{"formula": "CuPd4Y2Sb3", "sg": "P-4m2, no. 115", "xc": "r2SCAN", "Pd–Sb nearest-neighbor distance [angstrom]": 2.53, "Pd–Cu nearest-neighbor distance [angstrom]": 2.58, "Y–Sb nearest-neighbor distance [angstrom]": 3.30}
{"formula": "LiGa(BO3)(OH)·H2O", "sg": "Cc, no. 9", "xc": "r²SCAN+rVV10", "formation energy relative to the convex hull [meV/atom]": 32, "atomisation energy per atom [eV atom⁻¹]": 4.79, "calculated density [g/cm3]": 2.44}